DFT results

When MoNbCN in No. 160 (-2% biaxial strain in the (0001) plane) is calculated with WC, the density of states within about 0.2 eV of the Fermi level is 0.380 states/eV per atom, the mean Fermi velocity is 5.396 10⁵ m/s, the energy relative to the unstrained cell is 15.72 meV/atom and the mean in-plane stress, positive in tension is -11.57 GPa.